DFT results

PtRu2GaAl2 in Cmmm, (100) surface, 8.5 Å film | r2SCAN+rVV10+SOC | density of states at the Fermi level 0.484 states/eV per atom
TiN | DFT-PBE | density of states at the Fermi level 0.408 states/eV per atom | mean Fermi velocity 7.324 10⁵ m/s